DFT results

A Ta_Mo center (site 3 of 3) in orthorhombic ordered W0.25Mo0.75SeTe (Pmm2) (substituted fraction x = 1/6) was studied in rVV10 (remark: doubtful: the moment doesn't fit the electron count, so bands are partly filled on this k-mesh), where its net spin moment of the cell equals 0.802 μB and its largest spin moment on one atom equals 0.200 μB.
Within r2SCAN+rVV10, Al substituting for Tl in HCuTlSeO5 (P21/m) (1 in 4) (remark: not the ground state) is found to have a net spin moment of the cell of 2 μB and a largest spin moment on one atom of 0.579 μB.
Within EV93, a V_Gd⁰ center (site 3 of 4) in rhombohedral Gd4Ba3O9 (R3) (cell size N_atoms = 32) is found to have a net spin moment of the cell of 46 μB and a largest spin moment on one atom of 6.751 μB.
A Ge_Bi center (site 1 of 2) in triclinic V2Bi4O11 (P-1) (substituted fraction x = 1/8) was studied in r²SCAN, where its net spin moment of the cell equals 1 μB and its largest spin moment on one atom equals 0.670 μB.
A V_P⁰ center (site 5 of 6) in rhombohedral ordered In0.75Al0.25P0.75As0.25 (R3m) (cell size N_atoms = 48) was studied in GGA-PBEsol (remark: doubtful), where its net spin moment of the cell equals 0.498 μB and its largest spin moment on one atom equals 0.051 μB.
Within GGA-PBEsol, a V_N⁰ center (next to 3 Al and 1 In) in orthorhombic ordered In0.2Al0.8N (Imm2) (cell size N_atoms = 50) is found to have a net spin moment of the cell of 1 μB and a largest spin moment on one atom of 0.064 μB.
Within r²SCAN, a Nb_Pt center in monoclinic PtCuSr3O6 (C2/c) (substituted fraction x = 1/4) (remark: not the ground state) is found to have a net spin moment of the cell of 3 μB and a largest spin moment on one atom of 0.597 μB.
Within r²SCAN, a vanadium atom occupying a Zr lattice site in rhombohedral ordered Zr0.75Ti0.25Se2 (R-3m) (substituted fraction x = 1/6) (remark: doubtful: the moment doesn't fit the electron count, so bands are partly filled on this k-mesh) is found to have a net spin moment of the cell of 1.187 μB and a largest spin moment on one atom of 1.458 μB.
An Y_i⁰ center in rhombohedral In2YRbCl6 (R3) (cell size N_atoms = 30) was studied in GGA-PBEsol, where its net spin moment of the cell equals 1 μB and its largest spin moment on one atom equals 0.233 μB.
A Ba_Cs center in tetragonal CaCsHF2 (P4/mmm) (substituted fraction x = 1/8) was studied in AM05 (remark: doubtful), where its net spin moment of the cell equals 0.318 μB and its largest spin moment on one atom equals 0.015 μB.
Within optB86b-vdW, an I_Se center (site 1 of 2) in rhombohedral ordered MoS1.5Se0.5 (R3m) (substituted fraction x = 1/6) (remark: doubtful) is found to have a net spin moment of the cell of 0.289 μB and a largest spin moment on one atom of 0.048 μB.
Within DFT-LDA, a Ti_Al center (site 3 of 7) in trigonal ordered Ga0.125Al0.875Sb (P3m1) (substituted fraction x = 1/21) is found to have a net spin moment of the cell of 1 μB and a largest spin moment on one atom of 1.088 μB.
Within r2SCAN+rVV10, a Ge_Al center in rhombohedral AlVSc2O6 (R3) (substituted fraction x = 1/4) is found to have a net spin moment of the cell of 9 μB and a largest spin moment on one atom of 2.029 μB.
A V_Y⁰ center (site 1 of 3) in rhombohedral ordered Y3Sc0.5Al0.5N4 (R-3m) (cell size N_atoms = 48) was studied in r²SCAN (remark: doubtful: the moment doesn't fit the electron count, so bands are partly filled on this k-mesh), where its net spin moment of the cell equals 2.261 μB and its largest spin moment on one atom equals 0.365 μB.
A Sc_Ca center in rhombohedral UCa3O6 (R-3) (substituted fraction x = 1/12) was studied in BEEF-vdW, where its net spin moment of the cell equals 1 μB and its largest spin moment on one atom equals 0.311 μB.
Within r²SCAN, a V_H⁰ center in rhombohedral RuLi4H6 (R-3c) (cell size N_atoms = 44) is found to have a net spin moment of the cell of 1 μB and a largest spin moment on one atom of 0.167 μB.